DFT results

DFT-PBE predicts that MgIrBe intermetallic (Pnma) has a volume of 13.8 A^3/atom. DFT-r2SCAN gives SrCd(CO3)2 (R-3) a volume of 12.9 A^3/atom.